DFT results

amorphous Al2O3 film surface with an areal OH density of 7.2/nm², reaction O-H* + Mo(NMe2)4 → O-Mo(NMe2)3* + HNMe2 (Mo(NMe2)4 = tetrakis(dimethylamido)molybdenum) at a full inhibitor layer of acetylacetone (enol) (bound by Hacac + OH* → C5H7O2* + H2O; 3.6 per nm²), 1.11 nm² supercell by HSE06-D3(BJ)//r²SCAN+rVV10 (remark: not checked against measurements; a surface atom is drawn up, over an unknown barrier; an unconfirmed saddle; one patch of a glass that a learned potential made; the slab has a lower form) => apparent barrier (transition state vs. separated reactants) 2.88 eV, Ea from the adsorbed state 3.57 eV, increase in TS energy caused by the inhibitor, relative to the uninhibited surface, each at its best site 3.90 eV
W native oxide, modeled as a-WO3 with 4.1 OH/nm², reaction [C4H12NSi]H* + HfCl4 → [C4H12NSi]HfCl3* + HCl at a full inhibitor layer of bis(dimethylamino)dimethylsilane (bound by SiMe2(NMe2)2 + 2 H* → SiC4H13N* + C2H7N; 2.0 per nm²), 1.46 nm² supercell by rev-vdW-DF2//r²SCAN+rVV10 (remark: not checked against measurements; from a constrained structure, not a true saddle; one patch of a glass that a learned potential made; other bonds change too; the products lie above the transition state; the reference layer relaxed to a lower form) => apparent barrier (transition state vs. separated reactants) -0.15 eV
native cobalt oxide, modelled as wurtzite CoO(0001) with 5.7 bridging OH/nm², reaction [C4H9S]* + Hf(NMe2)4 → NMe2* + [C4H9S]Hf(NMe2)3 (Hf(NMe2)4 = tetrakis(dimethylamido)hafnium) at a full inhibitor layer of butanethiol (bound by BuSH + OH* → C4H9S* + H2O; 5.7 per nm²), less one molecule per cell,, 1.40 nm² supercell by r²SCAN+rVV10 (remark: not checked against measurements; from a constrained structure, not a true saddle) => apparent barrier (transition state vs. separated reactants) 4.03 eV, Ea from the adsorbed state 4.60 eV
amorphous Ta2O5 film surface with an areal OH density of 4.7/nm², reaction O-H* + MoO2Cl2 → O-MoOCl2(OH)* at a full inhibitor layer of trimethoxy(propyl)silane (bound by Si(nPr)(OMe)3 + H* → SiC5H13O2* + CH4O; 1.6 per nm²), 1.27 nm² supercell by r²SCAN+rVV10 (remark: not checked against measurements; one patch of a glass that a learned potential made; the slab has a lower form) => apparent barrier (transition state vs. separated reactants) 0.26 eV, Ea from the adsorbed state 1.24 eV, increase in TS energy caused by the inhibitor, relative to the uninhibited surface, each at its best site 1.90 eV, ΔE_rxn (separated reactants → adsorbed products) -1.01 eV
SiO2 in non-crystalline form, reaction Si-O + HCl → Si-Cl + H-O of one molecule with one Si-O bond, one representative site, d(Si–O) = 1.61 Å, ∠Si–O–Si = 158°, attacked Si bound to 4 O, leaving O to 2 Si by r²SCAN on r²SCAN+rVV10 geometries (remark: barely checked against measurements; a learned potential made the glass; probably about 0.2 eV too low, to judge by coupled cluster on molecules) => transition state energy ETS (referenced to the free gas and pristine glass) 1.77 eV, energy barrier relative to the most stable pre-reaction complex at the bond 1.48 eV
clean (0001) surface of ruthenium, reaction CoCp(CO)2 → C7H4CoO2* + H* (by C-H scission; CoCp(CO)2 = dicarbonyl(cyclopentadienyl)cobalt) at a full inhibitor layer of butanethiol (bound by BuSH → C4H9S* + ½ H2; 5.7 per nm²), less one molecule per cell,, 1.57 nm² supercell by r²SCAN+rVV10 (remark: not checked against measurements) => apparent barrier (transition state vs. separated reactants) 0.08 eV, Ea from the adsorbed state 0.72 eV, increase in TS energy caused by the inhibitor, relative to the uninhibited surface, each at its best site 3.30 eV, ΔE_rxn (separated reactants → adsorbed products) -0.42 eV
bare C54-TiSi2(001) slab, reaction HfCl4 → HfCl3* + Cl* at a full inhibitor layer of butanal (bound by butanal → C4H7O* + H*; 3.8 per nm²), less one molecule per cell,, 1.57 nm² supercell by r²SCAN+rVV10 (remark: not checked against measurements; other bonds change too; the inhibitors move aside, over an unknown barrier; the slab has a lower form) => apparent barrier (transition state vs. separated reactants) -2.12 eV, increase in TS energy caused by the inhibitor, relative to the uninhibited surface, each at its best site 1.28 eV, ΔE_rxn (separated reactants → adsorbed products) -2.15 eV
a-Si3N4 surface bearing 4.3 NH2 groups and 4.3 NH groups per nm², reaction N-H* + Hf(NMe2)4 → N-Hf(NMe2)3* + HNMe2 (Hf(NMe2)4 = tetrakis(dimethylamido)hafnium) at a full inhibitor layer of butanoic acid (bound by nPrCOOH + NH2* → C4H7O2* + NH3; 4.3 per nm²), less one molecule per cell,, 1.16 nm² supercell by r²SCAN+rVV10 (remark: not checked against measurements; an unconfirmed saddle; its edge-sharing tetrahedra may be unusually reactive; one patch of a glass that a learned potential made; the slab has a lower form) => apparent barrier (transition state vs. separated reactants) 1.13 eV, Ea from the adsorbed state 1.91 eV, increase in TS energy caused by the inhibitor, relative to the uninhibited surface, each at its best site 2.04 eV
clean TiN (100) facet, reaction [C5H7O2]* + HfCl4 → Cl* + [C5H7O2]HfCl3* at a full inhibitor layer of acetylacetone (enol) (bound by Hacac → C5H7O2* + ½ H2; 3.4 per nm²), 1.78 nm² supercell by rev-vdW-DF2//r²SCAN+rVV10 (remark: not checked against measurements; an unconfirmed saddle) => apparent barrier (transition state vs. separated reactants) 0.87 eV, Ea from the adsorbed state 1.20 eV
amorphous TiO2 film surface with an areal OH density of 4.1/nm², reaction O-H* + Ru(tmm)(CO)3 → O-Ru(CO)3(tmm·H)* (Ru(tmm)(CO)3 = tricarbonyl(trimethylenemethane)ruthenium) at a full inhibitor layer of pyridine (bound by pyridine + H* → C5H6N*; 1.4 per nm²), 1.46 nm² supercell by HSE06-D3(BJ)//r²SCAN+rVV10 (remark: not checked against measurements; a higher saddle may lie on the way; an unconfirmed saddle; one patch of a glass that a learned potential made; the reference layer relaxed to a lower form) => apparent barrier (transition state vs. separated reactants) 0.31 eV, Ea from the adsorbed state 1.15 eV, increase in TS energy caused by the inhibitor, relative to the uninhibited surface, each at its best site 0.09 eV
amorphous SiOCN (hydrogen content 11 at.%, cell composition Si40O40N18C10H14), reaction Si-O + HF → Si-F + H-O of one molecule with one Si-O bond, for one 1.63 Å bond taken as typical, with O (2-fold coordinated by Si, bond angle 126°) displaced from the attacked Si (coordinated to 2 O, 1 N and 1 C) by PBE0-D3(BJ) on r²SCAN+rVV10 geometries (remark: barely checked against measurements; the glass is a bond-switching model; probably about 0.2 eV too low, to judge by coupled cluster on molecules; the attacked bond doesn't fully break) => transition state energy ETS (referenced to the free gas and pristine glass) 1.26 eV, energy barrier relative to the most stable pre-reaction complex at the bond 1.96 eV
GeO2 in non-crystalline form, reaction Ge-O + H2 → Ge-H + H-O of one molecule with one Ge-O bond, for one 1.77 Å Ge–O bond chosen for its low-energy transition state, attacked Ge coordinated by 4 O, leaving O by 2 Ge, Ge–O–Ge angle 116° by r²SCAN on r²SCAN+rVV10 geometries (remark: barely checked against measurements; a learned potential made the glass; probably about 0.2 eV too low, to judge by coupled cluster on molecules; reducing the cations instead may be far more favourable) => transition state energy ETS (referenced to the free gas and pristine glass) 1.41 eV, energy barrier relative to the most stable pre-reaction complex at the bond 1.43 eV